reaction step from Al(CH3)3F* and PtF5* to Al(CH3)2F* and Pt(CH3)F5* on the Pt(111) facet by rev-vdW-DF2 (remark: this method puts whole depositions too far uphill; a bond is so stretched that an adsorbate may be little more than its pieces) → reaction energy for separately adsorbed reactants and products -0.73 eV
the reaction CH3N(CH3)CH2CHNCH* → N(CH3)2* + CH2CHNCH* on Al-terminated NiAl(100) by RPBE//rev-vdW-DF2 (remark: not checked against measurements) → reaction energy for separately adsorbed reactants and products -0.78 eV